Simulation summary

orthorhombic antipolar Hf₀.₅Zr₀.₅O₂ (space group No. 61, Pbca) containing lanthanum on 6.25% of its cation sites and charge-balancing oxygen vacancies on 1.56% of its O sites, epitaxially strained to the (111) plane of the polar phase at -1% biaxial strain, in its own lowest-energy orientation, single Hf₁₅Zr₁₅La₂O₆₃ SQS; r2SCAN+rVV10; effective coordination number around La: 6.5; mean La bond length: 2.377 angstrom; effective coordination number around Hf: 6.8; mean Hf bond length: 2.128 angstrom; effective coordination number around Zr: 6.7; mean Zr bond length: 2.140 angstrom
Cu substituting for Al at the asymmetric 31° grain boundary (-5 -3 4)/(-3 2 1) in θ-CuAl2, most stable configuration found, antisite areal density 1.81 nm⁻²; DFT (PBEsol) (remark: not checked against measurements); average segregation energy per antisite atom relative to a substitutional site in bulk CuAl₂ (negative if bound): -0.63 eV
SiO₂(101) (α-cristobalite, single SiOH: 4.9 nm⁻²), C atom (in C6H20Hf2N3O3; bonded to 3 H and N; one of 6 alike) of the adsorbed product of the step Hf-O-H* + Hf(NMe2)4 → Hf-O-Hf(NMe2)3* + HNMe2 (earlier: HfCl4 binds at O-H and loses Cl as HCl, then H2O replaces the grafted group's Cl with OH, releasing HCl (three times)), adsorbate coverage of 0.61 per nm²; PBEsol ΔSCF on r2SCAN+rVV10 geometries (remark: its lab check passed, but had no case like this; the product may have lower forms); C 1s binding energy (referenced to the vacuum level of the adsorbate-free surface, calibrated to one measured line): 290.69 eV
polar Pca2₁ phase of HfO₂ with 6.25 cat.% Ti, (111) film, -1% biaxial strain, Hf₃₀Ti₂O₆₄ SQS cell, homogeneous polarization switching via Pbcm with O crossing the cation planes; r2SCAN+rVV10; transition-state volume per cation: 31.91 Å^3; calculated band gap Eg (at the transition state): 3.54 eV
clean (111) facet of Cu, HCOOH adsorbed, 0.88 nm² of surface per supercell; r2SCAN+rVV10; change in surface dipole moment per simulation cell upon adsorption (positive when its positive end faces outward): 0.35 e Å; change in work function upon adsorption: -0.72 eV; ΔE_ZPE of adsorption: 0.01 eV; ΔS_ads (harmonic, 250 °C, 1 bar): -146 J/(mol K)
gas-phase oxidative addition of NH₃ to Ru(CH₂CHCHCH₂)(CO)₂ to form RuH(CH₂CHCHCH₂)(NH₂)(CO)₂; transition-state theory with Eckart tunneling on PW6B95-D3(BJ)//ωB97X-D3(BJ) (remark: the same calculation in ωB97M-V missed its lab check on rates; part of the path wasn't followed, so the barrier may be higher; may be far slower at low pressure); log10 of the high-pressure-limit rate constant (cm³ molecule⁻¹ s⁻¹) at 100 °C: -28.5; log10 of the high-pressure-limit rate constant (cm³ molecule⁻¹ s⁻¹) at 200 °C: -25.4; log10 of the high-pressure-limit rate constant (cm³ molecule⁻¹ s⁻¹) at 300 °C: -23.3; log10 of the high-pressure-limit rate constant (cm³ molecule⁻¹ s⁻¹) at 400 °C: -21.8
Mo2N in I41/amd, Ta migration by the vacancy mechanism, on Mo's site, paired with a vacancy of Mo, rich limits set by the pure elements or spontaneous vacancies, ignoring other compounds; optB86b-vdW on r2SCAN geometries (remark: the same calculation in r2SCAN missed its lab check; the host's order may not be its lowest; the perfect host can distort, which makes this less sure; a lower path may be missing; diffusion in real samples may be far faster); diffusion activation energy at the equilibrium vacancy concentration under Mo-rich conditions: 2.96 eV; diffusion activation energy at the equilibrium vacancy concentration under N-rich conditions: 2.70 eV
pristine monoclinic HfO₂(001), C atom (in C2H6Al; bonded to 3 H and Al) of reacted AlMe3 (split into C2H6Al (on Hf and O) and CH3 (on Hf)), adsorbate coverage of 0.95 per nm²; HSE06 ΔSCF on r2SCAN+rVV10 geometries (remark: its lab check passed, but had no case like this; the surface is metastable, as it has a lower form; other products may be lower); C 1s binding energy (referenced to the vacuum level of the adsorbate-free surface, calibrated to one measured line): 288.98 eV
MoO₂Cl adsorbed on the Mo(321) surface; rev-vdW-DF2 (remark: this method missed its lab check); energy of adsorption (negative = exothermic): -6.69 eV; formation energy taking Mo(s), HCl(g), H₂O(g) and H₂(g) as the reference states: -4.92 eV
Hf(OMe)4 adsorbed on TiN(111), with a full layer of O in the places of the next N, and H on one O in three, intact molecule, surface coverage 1.08 nm^-2; r2SCAN+rVV10 (remark: an idealized termination); shortest Hf-O bond length between adsorbate and surface: 2.16 angstrom; shortest O-H···O hydrogen bond length, from surface H to acceptor O: 1.45 angstrom; largest Hf-O bond length change upon adsorption: 0.093 angstrom; largest C-O bond length change upon adsorption: 0.024 angstrom
gas-phase dissociative electron attachment e⁻ + ZrCp(NMe2)3 → ZrCp(NMe2)2⁻ + NMe2; r2SCAN-D4//ωB97X-D3(BJ) (remark: not checked against measurements; a ground state's spin is unsure); thermochemical onset at 0 K: 3.29 eV
SiH₂Cl₂(ads) on NiSi₂(111) with Si termination; detailed balance with unit sticking on rev-vdW-DF2 (remark: this method missed its lab check on binding energies); base-10 logarithm of the desorption rate constant in s⁻¹ at 200 °C: 12.5; base-10 logarithm of the desorption rate constant in s⁻¹ at 300 °C: 12.9; base-10 logarithm of the desorption rate constant in s⁻¹ at 400 °C: 13.2
single Co atom on Se-deficient freestanding monolayer 1T-HfSe₂, one Se atom removed from the top surface, relaxed adsorption geometry, approach from above; r2SCAN+rVV10 (remark: this method missed its lab check); z (mid-plane of the sheet = 0): 1.76 angstrom
Cr single atom + V_S(top) + V_S(bottom), nearest pair, in free-standing 1T-SnS₂ monolayer, adatom at its binding site; r2SCAN+rVV10; net Bader charge of Cr: 0.93 e; shortest Cr-S distance: 2.29 angstrom; shortest Cr-Sn distance: 2.55 angstrom
thermal ALD of Ni2Si on Ni-terminated δ-Ni2Si(100) (axes b < a < c) from Ni(tmeda)Cl2, then SiH4, doses: 10 Pa for 2 s then 100 Pa for 10 s, with 5 s purges, tmeda: tetramethylethylenediamine; a mean-field microkinetic model on r2SCAN+rVV10//rev-vdW-DF2 (worse than guessing on published processes) (remark: this model missed its lab check; growth from the precursor alone may be false; the model has no sink for the precursor's carbon, so any that stays limits growth; some by-products' volatility is assumed; the precursor may be bound too weakly, as this method favours another spin; saturation is unsure, as dense layers rebuild the surface; unlimited, CVD-like growth from an endless supply of gas, off the film's composition, with solid C favoured; the amount may depend on the film's assumed reach); net Ni deposition per ALD cycle at 400 °C: 50 atoms/nm²; net Si deposition per ALD cycle at 400 °C: 99 atoms/nm²
loss of OH from VO₂(OH) to give VO₂ in the gas phase; r2SCAN-D4//ωB97X-D3(BJ) (remark: not checked against measurements); 0 K bond dissociation energy: 4.73 eV
interstitial H in amorphous Ga-Zn oxide (Ga:Zn = 1:5), 150-atom sample no. 7, Fermi level at the conduction band minimum, against ½H2; DFT (r2SCAN) (remark: a learned potential made the glass; not checked against measurements); formation energy at the most stable site in charge state +1: -1.18 eV; defect formation energy at the lowest-energy site (q = -1, only the hydride counted for q = -1): 0.54 eV
a-InGaO (In:Ga = 1:1), Ga atom (bonded to 4 O; 3.85 Å from the defect) at interstitial H (charge -1; as H on metal; nearest metals Ga at 1.8 Å, In at 2.0 Å, In at 2.7 Å, In at 3.1 Å and In at 3.4 Å); DFT (r2SCAN) (remark: such values missed their lab check; a learned potential made the glass; usually not the lowest form at this charge; includes a lasting rearrangement of the glass); ⁷¹Ga NMR quadrupolar coupling parameter C_Q: 13.6 MHz; EFG asymmetry parameter η: 0.30
bare W(110), adsorbed product of the step MoO2Cl2 → MoOCl2* + O*, coverage 0.88 per nm²; r2SCAN on r2SCAN+rVV10 geometries (remark: the product may have lower forms); work function (WF) of the surface with the adsorbed species: 4.74 eV
Ni-site Cl at the (111) twin boundary in NiSi (MnP structure type), preferred segregation site, areal solute density 1/1.14 nm⁻²; DFT (r2SCAN); closest Cl-Ni separation at the solute atom: 2.29 angstrom; closest Cl-Si separation at the solute atom: 2.30 angstrom; QTAIM charge of the Cl solute: -0.86 e; site volume of the Cl solute from Voronoi tessellation: 15.4 Å^3
Mg₂Au in Pnma, r2SCAN-relaxed structure, b < a < c; hybrid DFT (HSE06); average Fermi velocity: 12.0 ×10⁵ m/s
anatase-phase TiO₂ in which 1 Ga and 1 Sb replace Ti atoms in a cell of 8 formula units, space group P4̄2m, lowest-energy configuration sampled, fully relaxed at zero pressure, a ≤ b in the parent anatase frame; r2SCAN+rVV10 (remark: this method missed its lab check); soft TO mode frequency for E ∥ a: 262 1/cm; soft-mode frequency ωs in the b direction: 262 1/cm; polar soft-mode frequency ωSM along c: 330 1/cm; proportion of the ionic dielectric response along a arising from the soft phonon: 0.57; relative contribution of the soft mode to the lattice dielectric constant along b: 0.57; relative contribution of the soft mode to the lattice dielectric constant along c: 0.34
Zr2SnC MAX phase in P63/mmc, r2SCAN structure; LAK + Boltzmann transport with a constant mean free path (remark: the same calculation in r2SCAN missed its lab check); 1/(e·abs(mean RH)) at 295 K: 3.89 ×10²² cm⁻³; Hall mobility at 295 K normalized to a 1 nm mean free path: 1.09 cm²/(V s)
the gas-phase dissociative electron attachment e⁻ + CF3CHFCHF2 → CHF2CFCF3 + H⁻, parent molecule: 1,1,1,2,3,3-hexafluoropropane; B2GP-PLYP-D3(BJ)//ωB97X-D3(BJ) (remark: not checked against measurements); thermochemical onset at 0 K: 3.72 eV
a-Al₂O₃ (7.2 OH/nm²), reaction [C2H3O2]* + MoF6 → F* + [C2H3O2]MoF5* at a full inhibitor layer of acetic acid (bound by AcOH + OH* → C2H3O2* + H2O; 5.4 per nm²), less one molecule per cell,, 1.11 nm² of surface per supercell; HSE06-D3(BJ)//r2SCAN+rVV10 (remark: not checked against measurements; one patch of a glass that a learned potential made; the reference layer relaxed to a lower form; the slab has a lower form); energy of the adsorbed products relative to the separated reactants: 0.01 eV
bare Mo(110) vs. β-Si₃N₄(0001) (6.0 nm⁻² OH, 6.0 nm⁻² NH), initial uptake of MoCl5 after the inhibitor 3-hexyne (100 Pa; a layer with a one-molecule gap in each cell wherever it stays), at 10 Pa precursor; transition-state theory on rev-vdW-DF2//r2SCAN+rVV10 (no better than guessing on published processes) (remark: this method missed its lab check on sticking probabilities; first steps on ideal surfaces, not a film's selectivity; the slab has a lower form; this approach missed its lab check on selectivity; uptake on Mo(110) may be too high; uptake on hydroxylated Si3N4 may be too high); orders of magnitude in uptake-rate ratio, Mo(110) over hydroxylated Si₃N₄, at 250 °C: 6.5; orders of magnitude in uptake-rate ratio, Mo(110) over hydroxylated Si₃N₄, at 400 °C: 6.0; orders of magnitude in uptake-rate ratio, Mo(110) over hydroxylated Si₃N₄, at 550 °C: 5.7
InGaZnO₄ with an amorphous structure, O atom (bonded to 2 In and 1 Ga at 1.85 to 2.13 Å), defect-free, melt-quenched sample 7; LAK on r2SCAN geometries (remark: such values missed their lab check; a learned potential made the glass); ¹⁷O quadrupole coupling constant (C_Q): 4.75 MHz
180°-twisted heterobilayer of PtSe₂ atop HfSe₂ sliding from the stacking sequence AbC AcB to AbC BaC, stacking written from the bottom layer up, anion sites capitalized, lattice mismatch fully accommodated by strain; DFT (LDA) (remark: not checked against measurements); a-axis lattice constant: 3.676 angstrom; change in the electrostatic potential offset (upper vacuum plateau minus lower): -202.0 mV; switchable out-of-plane polarization P_2D (half the absolute change in dipole per area): 0.894 pC/m; sliding barrier (out of AbC AcB stacking): 30.76 meV per unit cell; sliding barrier per area (out of AbC AcB stacking): 2.628 meV/Å²; sliding barrier (out of AbC BaC stacking): 6.77 meV per unit cell
Co solute at the (202̄1)[12̄10] STGB in hcp Ru, substitutional (Ru replaced), solute loading 4.18 atoms per nm²; r2SCAN + Landauer transport (remark: this method missed its lab check on pure metals' clean boundaries; what a magnetic solute adds depends strongly on the functional; the functionals differ on the solute's moment; may not be converged); spin-up areal resistance: 1.48 fΩ m²; specific resistance for spin-down electrons: 1.02 fΩ m²
Si(100)-(2×1):Cl with Cl–Si–Si–Cl dimers, Sn atom (in C4H12N2Sn; bonded to 2 N, and to 2 Cl of the surface) of reacted Sn(NMe2)4 (split into C4H12Cl2N2Sn (with Cl2 from the slab, with no bond to the surface) and 2 × C2H6N (on Si)), adsorbate coverage of 0.85 per nm²; PBEsol ΔSCF on r2SCAN+rVV10 geometries (remark: its lab check passed, but had no case like this; its calibration, in a metal, may not carry over; other products may be lower; less sure, as electrons probably drifted into a level that the hole pulls down); Sn 3d5/2 binding energy (referenced to the vacuum level of the adsorbate-free surface, calibrated to one measured line): 491.88 eV
a-Si₃N₄ with an areal density of 4.3 per nm² for NH₂ and 4.3 per nm² for NH, MoCl5 adsorbed on a full inhibitor layer of 1,2,4-triazole (bound by triazole + NH2* → C2H2N3* + NH3; 3.4 per nm²), 1.16 nm² surface unit cell, gas-phase pressure of 10 Pa; transition-state theory on HSE06-D3(BJ)//r2SCAN+rVV10 (remark: not checked against measurements; one patch of a glass that a learned potential made; the slab has a lower form; with estimated vibrations); log10(θ) at adsorption-desorption equilibrium for the intact molecule, 400 °C, reactions ignored: -3.7
O in place of one Rh atom 0.2 Å below the Al/Rh-terminated RhAl(110) surface, O relaxes off the site; RPBE on rescaled rev-vdW-DF2 geometries (remark: the same calculation in rev-vdW-DF2 missed its lab check on pure metals; metastable, as the impurity lies lower away from the site; reference state: run without spin, though it may be magnetic); segregation energy relative to the equivalent site 4.3 Å below the surface (negative if this site is favored): -1.13 eV